2H-tungsten diselenide, Si dopant on a Se site (SiSe) / r2SCAN+rVV10 with HSE06 band edges / unpaired electron number in the q = 0 state: 0.00 / unpaired electron number in the q = -1 state: 1 / unpaired electron number in the q = -2 state: 0.00
chalcopyrite lithium aluminum telluride, Mg dopant on an Al site (MgAl) / r2SCAN+rVV10 with HSE06 band edges (remark: further charges may be stable) / unpaired electron number in the q = 0 state: 1 / unpaired electron number in the q = -1 state: 0.00
MgSeO3 (Pnma), Cl on O's site, site 8d at 0.18 0.08 0.36 / r2SCAN with HSE06 band edges / unpaired electron number in the q = +1 state: 0.00 / unpaired electron number in the q = 0 state: 1 / unpaired electron number in the q = -1 state: 0.00
monoclinic barium indium oxide (BaIn₂O₄) (P2₁/m), K dopant on a Ba site (KBa) / r2SCAN with HSE06 band edges (remark: further charges may be stable) / unpaired electron number in the q = 0 state: 1 / unpaired electron number in the q = -1 state: 0.00